DFT results

## otherwise H-covered Ge(001) with a (2×1) reconstruction, reaction H* + Cl* → HCl(g) (recombinative desorption) at neighbouring atoms of two dimers in one row (Ge-H and Sn-Cl), 2.56 nm² supercell
rev-vdW-DF2//r²SCAN+rVV10 results
remark: r2SCAN+rVV10 missed its lab check on barriers; no saddle was found
activation energy: 1.69 eV

## F-terminated m-HfO2(-111) (18.3 F nm⁻²), ligand transfer F* + SiHCl(CH3)2 → H* + SiFCl(CH3)2, which hands H to a top Hf atom (originally bonded to 5 F and 3 O), 1.31 nm² supercell
RPBE//r²SCAN+rVV10 results
remark: not checked against measurements; the product has a lower form; the starting site has a lower form; the surface is metastable, as it has a lower form
reaction energy from the separated reactants to the separated products: 0.76 eV
desorption energy of the gaseous reaction product: -0.42 eV

## amorphous 4:2:3 indium-gallium-zinc oxide, In atom (bonded to 6 O; 2.85 Å from the defect) at interstitial H (charge +1; as a hydroxyl; nearest metals In at 2.6 Å, In at 2.7 Å, In at 2.8 Å, In at 2.9 Å and Ga at 3.1 Å)
LAK on r²SCAN geometries results
remark: such values missed their lab check, which had only other elements; a learned potential made the glass
C_Q (e²qQ/h) of ¹¹⁵In: 138 MHz

## PtAl2 (Fm-3m), fluorite-type structure, in shear on (111) along [-1-12], other stresses relaxed
DFT (PBEsol) results
remark: not checked against measurements; in r2SCAN an instability sets in before the peak
engineering shear strain γm corresponding to the stress maximum: 12.2 %

## one adsorbed Nb atom on an Re(0001) substrate
r²SCAN+rVV10 results
remark: this method missed its lab check on metal adatoms
energy of adsorption from the free atom (negative for stable adsorption): -6.160 eV

## single Sb atom adsorbed at a close-packed step of Nb(110)
r²SCAN+rVV10 results
remark: not checked against measurements; the slab's magnetism may be an artefact
energy change on adsorbing a free atom at the step's foot (negative if bound): -5.495 eV

## antiferroelectric lead(II) zirconate, Fe_Pb center, Wyckoff site 4g, coordinated by 4 O atoms, average bond length 2.50 Å
r²SCAN with HSE06 band edges results
remark: a further charge may be stable; the carriers may be the host's own; a charge may not be stable; this method missed its lab check
highest stable charge state: 3 e

## Ge dangling bond (backed by two Ge and one Si) with added SH near the interface of SiO2 on relaxed Si0.25Ge0.75(001), d_int = 0.5 Å (in Si0.25Ge0.75, from interface #2)
HSE06 hybrid DFT results
remark: one site in one model; the passivant also bonds to other atoms; its rebonding leaves an atom further out short of a bond; its depth differs with its charge
total spin magnetization in charge state +1: 1 Bohr magnetons
maximum Hirshfeld spin moment on a single atom (Ge), charge state +1: 0.56 Bohr magnetons

## diamond cubic Si (Fd-3m), Br on Si's site, charge +2, 1 unpaired electron
HSE06 (partly with r²SCAN force constants) + T-matrix results
remark: not checked against measurements; leaves out scattering by the defect's spin or reorientation; from a small supercell, whose images affect the defect strongly; rough, as an atom is too loosely held to be harmonic
lowest frequency of resonant phonon scattering, identified from phase shifts, sharp or broad: 1.8 THz

## surface reaction CCHCH2O_ads → CCHCHO_ads + H_ads on single-crystal Pt(111)
r²SCAN+rVV10//rev-vdW-DF2 results
remark: the same calculation in rev-vdW-DF2 missed its lab check
activation energy (Ea) relative to the adsorbed reactant state: 0.46 eV

## pristine α-Al2O3(0001), band of the Hf-Cl stretch of Cl bonded to Hf (mixed with the motion of the slab's own bonds; 2 modes per cell) at the reacting site after the step HfCl4 → HfCl3* + Cl*, 1.4 nm² surface cell
DFT (PBEsol) results
remark: such values missed their lab check in r2SCAN+rVV10; other bonds also changed, which the equation doesn't show; the product may have lower forms; less sure, as it couples to atoms that were held
intensity-weighted ⟨ν̃_harm⟩: 381 cm-1

## anatase-type TiO2 with 1 Zn on the Ti sublattice and 1 Zn in interstitial positions per 16 formula units, stress-free Pmm2 phase, lowest-energy configuration sampled
r²SCAN+rVV10 results
remark: not checked against measurements
mean Zn–X distance (X = bonded atom): 2.018 Å
Zn-site ECoN: 5.1
mean Ti–X distance (X = bonded atom): 1.946 Å
Ti-site ECoN: 5.8

## Hf(NEtMe)4 adsorbed on Ge(100)-(2×1), with one OH and one H on each dimer, and every OH on the same side of the row, undissociated, 0.39 molecules/nm²
r²SCAN+rVV10 results
remark: at best metastable, as a reacted form is lower in r2SCAN+rVV10
shortest adsorbate–surface Hf–O distance: 2.35 Å
closest H···N hydrogen-bonding contact, surface O-H as donor: 1.75 Å
largest change in Hf-N bond length on adsorption: 0.085 Å
largest change in C-N bond length on adsorption: 0.028 Å

## rutile TiO2 codoped with 1 Bi_Ti and 1 F_O per 16 f.u., lowest-total-energy arrangement found, relaxed lattice and positions, Fmm2, b ≥ a in ideal rutile axes
PBEsol on r²SCAN+rVV10 geometries results
remark: not checked against measurements; the rutile cell can't hold a distortion that may lower it
average oxygen Born charge along a: -2.94 e
mean oxygen dynamical effective charge along the b axis: -2.94 e
mean oxygen Born dynamical charge along c: -3.64 e
average fluorine Born charge along a: -1.76 e
mean fluorine dynamical effective charge along the b axis: -1.76 e
mean fluorine Born dynamical charge along c: -1.80 e

## the reaction N2H4* → 2 NH2* on Ir(211) precovered with 1.6 acac per nm², 1.82 nm² cell, acac: acetylacetonate
rev-vdW-DF2 results
remark: this method missed its lab check on clean surfaces' barriers; the layer has a lower arrangement that the search missed; the layer rearranges into a higher form than its reference, and a lower one may exist; the search may have missed a lower arrangement of the layer; any barrier to entering the layer is left out
transition-state energy relative to the gas-phase reactant: -1.81 eV

## adsorbate-free Cu(110) surface, ordered monolayer of the carboxylic acid C11H5F17O2 (R-COOH → RCOO* + ½ H2, R = 1H,1H,2H,2H-perfluorodecyl), 2-molecule cell, 3.72 molecules/nm²
BEEF-vdW on rev-vdW-DF2 geometries results
remark: not checked against measurements; a thicker slab binds a little more weakly
reaction energy per molecule relative to the uncoated surface and gas-phase molecules (negative = favorable): -1.65 eV